Calculated properties

Calculations on the water-solvated [Sn(HO2)(OH)3(H2O)2] complex (octahedral, singlet, ligand bound by 1 O, protonated at O; ligand, in any protonation state: peroxide) with B3LYP-D4/C-PCM with 12 explicit outer waters yield a mean bond length from Sn to the ligand's O of 2.088 Å, a mean bond length from Sn to hydroxide of 2.041 Å, a mean bond length from Sn to water of 2.210 Å, a number of hydrogen bonds donated to the outer waters of 5 and a number of hydrogen bonds accepted from the outer waters of 6.